Simulation summary

When nitrogen on the indium site in InAl₇N₈ in Cm is calculated with HSE06 hybrid DFT, the zero-phonon energy for hole capture at a centre of charge 0 is 2.32 eV, the reorganisation energy λ for hole capture by a centre of charge 0 is 0.98 eV, the average phonon energy ⟨ħω⟩ for hole trapping at a defect of charge 0 is 67 meV, the Huang–Rhys factor S (lower bound, hole capture, q = 0) is 14.7, the classical barrier for nonradiative hole capture in charge state 0 is 0.46 eV and the vertical emission energy for radiative hole capture by the 0 state is 1.34 eV.

When an aluminum monovacancy in AgAl₃As₂Se₂ in P-4m2 (site 2f at 0.5 0.5 0.26) is calculated with r2SCAN with HSE06 band edges, the no-phonon line energy for electron trapping by the defect in charge state -1 is 1.18 eV, the Franck-Condon shift dFC for capture of an electron by a center of charge -1 is 0.12 eV, the mean energy of the phonons coupled to electron capture by a center of charge -1 is 27 meV, the lower-bound estimate of the Huang–Rhys parameter S for electron trapping in charge state -1 is 4.3, the configuration-coordinate crossing-point barrier for electron capture by the -1 charge state is 2.44 eV and the photoluminescence peak energy for radiative recombination of a conduction-band electron with the defect in charge state -1 is 1.06 eV.